First-principles data

When Ba3BiN [P63/mmc] (carriers: holes) is calculated with a model fitted to full electron-phonon transport (PBEsol, on bands fitted to HSE06's, with spin-orbit coupling), the p-type PF_max (averaged over directions, model fitted to full electron-phonon matrix elements) is 8.8 μW/(cm K²).